Q: What does DD-RSH-CAM give for zirconium-site vanadium in monoclinic ZrO2 (remark: less sure for a partly filled d or f shell; this method missed its lab check)?
A: The transition level above valence band (+1/0) is 1.93 eV, the transition level below conduction band (+1/0) is 4.36 eV, the transition level above valence band (0/-1) is 2.62 eV, the transition level below conduction band (0/-1) is 3.67 eV, the transition level above valence band (-1/-2) is 5.07 eV and the transition level below conduction band (-1/-2) is 1.22 eV.

Q: What does B2GP-PLYP-D3(BJ)//ωB97X-D3(BJ) give for gaseous NiCl2(thf) (name: dichloro(tetrahydrofuran)nickel) (remark: not checked against measurements; an electronic state is unsure)?
A: The vertical ionization energy is 10.27 eV.

Q: What does LAK on r²SCAN geometries give for an H atom (neighbours Zn at 1.66 Å (which has 4 O); nearest O at 1.96 and 2.36 Å) with the most spin in its sphere at interstitial H (charge 0; as H on metal; nearest metals Zn at 1.7 Å, Ga at 2.4 Å, In at 2.7 Å, Zn at 2.8 Å and Ga at 2.9 Å) in am-InGaZnO4 (remark: a learned potential made the glass; the structure isn't a minimum in HSE06; this form is never the stable one in HSE06)?
A: The isotropic ¹H hyperfine coupling is 804 MHz, the principal ¹H hyperfine value (smallest in size) is 801 MHz, the principal ¹H hyperfine value (middle in size) is 803 MHz and the principal ¹H hyperfine value (largest in size) is 806 MHz.

Task: estimate the PBEsol+SOC + Landauer transport result for the Σ5 (310)[001] symmetric tilt grain boundary in fcc Ir (remark: the same calculation in r2SCAN missed its lab check).
Answer: specific resistance 0.828 fΩ m², mean electron reflection probability 61.7 % and Landauer conductance per area 0.7458 ×10¹⁵ S/m²